DFT results

Calculations on Ta substituting for Nb in NbS2 (P63/mmc) (1 in 8) with PET-OMat-S (machine-learned potential) (remark: doubtful: it includes the strain energy of another functional's geometry) yield a substitution energy of -0.10 eV.
With PET-MAD-S 1.6 (machine-learned potential), we obtain for In3Al2P3As2 (R3m) an elastic constant C44 of 29.17 GPa.
Calculations on Ge substituting for Ga in V6GaSi (Pm-3) (1 in 4) with DFT-PBEsol (remark: doubtful) yield a density of states within about 0.4 eV of the Fermi level of 1.250 states/eV per atom.
Calculations on CdHgZn2S4 (P3m1, trigonal) with DFT-PBEsol yield a mean electron mass of 0.11 electron masses.
With PET-OMAD-S (machine-learned potential), we obtain for HfZrTi2Ge4Si4 (C2, monoclinic) an energy of formation of -0.57 eV per atom.
With DFT-PBE, we obtain for the (10-10) TiVC2 surface (R-3m, rhombohedral) (film 4.3 angstroms in thickness) a surface energy of 3.79 J/m².
Calculations on ordered Cs0.5Na0.5Cl (R-3m, rhombohedral) with HSE06@PBE yield a calculated band gap of 5.85 eV.
With DFT-r2SCAN, we obtain for TaVN2 (Pmm2) a volume of 9.7 Å³ per atom.
Calculations on La4N3H2F (P2/m, monoclinic) with DFT-PBEsol yield a density of 6.141 g/cm³, a mean distance to the nearest neighbour of 2.433 Å, a lattice constant a of 6.065 Å, a lattice constant b of 3.959 Å, a lattice constant c of 6.970 Å and a β of the conventional cell of 91.64 °.
Calculations on a neutral Ge-site vacancy (V_Ge) (site 1 of 3) in ordered Ge0.375Si0.625 (P3m1, trigonal) (supercell size: 32 atoms) with DFT-r2SCAN (remark: doubtful) yield a net spin moment of the cell of 0.111 μB and a largest spin moment on one atom of 0.054 μB.
With DFT-PBE, we obtain for NiPtMn2 (I4/mmm, tetragonal) (remark: not the ground state) a Poisson's ratio (Hill average) of 0.341, a longitudinal speed of sound in a polycrystal of 4.533 km/s, a transverse speed of sound in a polycrystal of 2.229 km/s and an elastic Debye temperature of 309.9 K.
Calculations on the (010) surface of FeAsS (P21/c) (14.0 Å film) with r2SCAN+rVV10 (remark: doubtful: it includes the strain energy of another functional's geometry) yield a surface energy of 1.59 J/m².
With DFT-PBE, we obtain for substitutional Sn on the Sb site (Sn_Sb) (site 2 of 2) in a sheet of ordered Sb2S1.5Te1.5 (1 of 8 replaced) (remark: doubtful) a work function of 5.09 eV.
With DFT-r2SCAN, we obtain for a neutral P-site vacancy (V_P) (site 3 of 3) in Ga2BP3 (Cc, monoclinic) (pure-element reservoirs, 36-atom supercell) (remark: doubtful: it includes the strain energy of another functional's geometry) a defect formation energy of 3.83 eV.
With DFT-PBE, we obtain for Ge substituting for As (site 2 of 3) in Al8P2As3Sb3 (P3m1) (16.7% Ge) a calculated gap between filled and empty levels of 0.000 eV.
With DFT-r2SCAN, we obtain for the (110) MoPt2-type VPt2 surface (film 8.9 angstroms in thickness) a density of states within about 0.2 eV of the Fermi level of 1.130 states/eV per atom.
Calculations on the (100) surface of CoCu (C2/m) (16.2 Å film) with AM05 yield a calculated band gap of 0.00 eV.
With LAK, we obtain for the (100) LaAlO3 surface (I4/mcm, tetragonal) (film 10.8 angstroms in thickness) an ionization potential of 6.45 eV.
With HSE06@PBE, we obtain for a sheet of MgZnI4 (P2/m) (2 layers) an ionization potential of 6.81 eV.
With TPSS, we obtain for a neutral Y self-interstitial (Y_i) in NaYAsBr (P4/mmm, tetragonal) (supercell size: 32 atoms) a density of states within about 0.4 eV of the Fermi level of 0.197 states/eV per atom.
With DFT-PBEsol, we obtain for a (100) film of RuNi (roughly 8 Å in thickness, a {111} face of the cubic parent, outermost nickel substituted with rhodium) a work function of 5.38 eV.
With LAK, we obtain for the (11-20) NaBiSSe surface (R3m, rhombohedral) (film 8.3 angstroms in thickness) (remark: doubtful: it includes the strain energy of another functional's geometry) a surface energy of 0.34 J/m².
With PET-OMat-S+D3(BJ) (machine-learned potential), we obtain for Si substituting for In in MgIn2S4 (I41/amd) (1 in 8) a substitution energy of 1.14 eV.
With rev-vdW-DF2, we obtain for substitutional Sb on the Se site (Sb_Se) in ordered FeS0.5Se0.5 (P4/nmm, tetragonal) (+1.5% equibiaxial strain parallel to (001), Sb doping level 25%) a density of states within about 0.4 eV of the Fermi level of 0.760 states/eV per atom, a spin polarisation near the Fermi level of -24.83 %, a net spin moment of the cell of 2.166 μB and a largest spin moment on one atom of 0.636 μB.
With PBE+rVV10L, we obtain for a neutral Si-on-Co antisite defect (Si_Co) in Co2NiSi6 (I4/mmm, tetragonal) (supercell size: 45 atoms) a density of states within about 0.4 eV of the Fermi level of 0.229 states/eV per atom.
With DFT-r2SCAN, we obtain for a neutral Zr-site vacancy (V_Zr) in ferroelectric orthorhombic ZrO2 (supercell size: 24 atoms) a net spin moment of the cell of 4 μB and a largest spin moment on one atom of 0.850 μB.
With DFT-PBEsol, we obtain for a (110) film of V (ca. 11 Å thick, outermost vanadium exchanged for manganese) a calculated band gap of 0.00 eV.
Calculations on a sheet of Sb4S3Se3 (Pmn21) (2 layers) with DFT (LDA) yield a hole mass (harmonic mean over directions) of 0.901 m_e.
With PBE+D3(BJ), we obtain for a sheet of As2S3 (P21/c, monoclinic) (2L) an electron affinity of 3.99 eV.
Calculations on the (11-20) CoRhAl surface (P3m1, trigonal) (film 4.0 angstroms in thickness) with revPBE (remark: doubtful: it includes the strain energy of another functional's geometry) yield a surface energy of 1.73 J/m².
With DFT-PBEsol, we obtain for Li2TaNbO6 (R-3, rhombohedral) an elastic constant C13 of 104.8 GPa, an elastic constant C33 of 285.2 GPa, an elastic constant C44 of 111.3 GPa, a Poisson's ratio (Hill average) of 0.227, a longitudinal speed of sound in a polycrystal of 6.832 km/s and a transverse speed of sound in a polycrystal of 4.062 km/s.
With optB88-vdW, we obtain for P substituting for Se (site 1 of 3) in SnPtSSe3 (P3m1) (1 in 12) a density of states within about 0.4 eV of the Fermi level of 0.225 states/eV per atom.